[HISS] AgCu₂, slab cut parallel to the (11-20) plane, around 8 Å thick, {211} surface in the parent cubic setting, substitutional Pt on the outermost Ag sites: calculated band gap = 0.00 eV
[PBEsol+DMFT] orthorhombic ZrNb₂VN₄ in Imm2: maximum dynamically screened moment of a d shell in the paramagnetic state = 0.518 μB, largest unscreened (instantaneous) d-shell local moment = 1.773 μB, quasiparticle mass renormalization = 1.401
[PET-MAD-S 1.6+D3(BJ) (machine-learned potential)] monoclinic Hf₅SSe₈Te in Cm: heat of formation = -1.53 eV atom⁻¹
[GGA-PBEsol] (010)-oriented monoclinic AgCu₉ surface in C2/m, 7.2 Å slab (remark: doubtful): electronic density of states near the Fermi level (within about 0.2 eV) = 0.321 states/eV per atom
[GGA-PBEsol] Sc4Ni2ZnGa in R-3m, (10-10) surface, 5.3 Å film: electronic density of states near the Fermi level (within about 0.2 eV) = 0.944 states/eV per atom
[AM05] NbRhCu4 in F-43m, neutral Nb-on-Rh antisite, 24-atom cell: electronic density of states near the Fermi level (within about 0.4 eV) = 0.676 states/eV per atom
[r²SCAN] LaFe2PN in Cmcm, As substituting for P, 1 in 6: electronic density of states near the Fermi level (within about 0.4 eV) = 0.696 states/eV per atom, spin polarization ratio near the Fermi energy = -28.93 %, max. atomic spin moment ms = 2.407 μB
[r²SCAN] Lu4PdAuCu2 in Pm: electronic density of states near the Fermi level (within about 0.4 eV) = 0.625 states/eV per atom, G_VRH = 30.69 GPa, Young's modulus (Voigt–Reuss–Hill average) = 82.81 GPa, energy relative to the composition-weighted average of Lu₂AuCu and Lu₂PdCu in their Pmc21 forms = -0.291 meV/atom, νH = 0.349, aggregate compressional wave velocity VP = 3.423 km s⁻¹
[HISS] (10-11)-oriented trigonal MgBe₂N₂ surface in P-3m1, 9.1 Å slab: EA = 0.89 eV
[r2SCAN+rVV10] beta-Ti3Au in Pm-3n: electronic density of states near the Fermi level (within about 0.4 eV) = 0.984 states/eV per atom
[SOGGA] monoclinic BaSrSnTe₃ in C2: harmonic average of the effective mass of holes over crystal directions = 0.639 m0
[r²SCAN] monoclinic CsAuTeSe₂ in C2/c, neutral missing Te atom, 30-atom supercell, referenced to the pure elements: formation enthalpy = 0.53 eV
[DFT-LDA] Bi₃InSb₂Te₉, neutral missing Te atom (site 7 of 9) in a sheet, 30-atom supercell, referenced to the pure elements (remark: doubtful: it includes the strain energy of another functional's geometry): formation enthalpy = 1.27 eV
[DFT-LDA] InGaAl4As6 in Cm, neutral As vacancy (site 2 of 6), 36-atom cell (remark: doubtful): cell spin magnetic moment = 0.173 μB, max. atomic spin moment ms = 0.016 μB
[SG4] Zr4CuGa in I422: electronic density of states near the Fermi level (within about 0.4 eV) = 1.061 states/eV per atom
[GGA-PBEsol] (101)-oriented tetragonal Pt₄AgCu₅ surface in P4/mmm, 8.1 Å slab: specific surface energy = 2.01 J/m²
[DFT-LDA] orthorhombic Mg₄Zr₄ZnCd in Cmmm (remark: doubtful: it includes the strain energy of another functional's geometry): energy relative to the composition-weighted average of Mg₂Zr₂Zn and Mg₂Zr₂Cd in their I4/mmm forms = 13.89 meV/atom
[AM05] Cu2ZnGeTe3Se in Cm (remark: doubtful: it includes the strain energy of another functional's geometry): heat of formation = -0.08 eV atom⁻¹
[mBEEF] monoclinic BiSb₅SeTe₈ in Cm, nanosheet, 1-layer slab (remark: doubtful): VBM depth below vacuum = 5.25 eV
[r²SCAN] orthorhombic Pd₇PtSn in Fmm2: mass density = 12.63 g cm⁻³, average nearest-neighbor distance ⟨dNN⟩ = 2.778 Å, lattice parameter along the a axis = 3.987 Å, b = 11.71 Å, cell length c = 11.93 Å, mean bond length at the Pd site for 12-fold coordination = 2.796 Å
[DFT-LDA] orthorhombic SnSi₅ in Cmc2₁: electronic density of states near the Fermi level (within about 0.4 eV) = 0.075 states/eV per atom
[HSE] NaLi2LaP2 in P-3m1, (11-20) surface, 8.6 Å film: EA = 2.32 eV
[HSE03] (0001)-oriented hexagonal RhCo₃ surface in P6₃/mmc, 4.1 Å slab (remark: doubtful: the cells may be in different spin or electronic states, so their differences needn't come from the stated change): total magnetic moment per atom = 1.82 Bohr magnetons per atom
[GGA-PBEsol] orthorhombic Ni₅Ge in Cmme: heat of formation = -0.19 eV atom⁻¹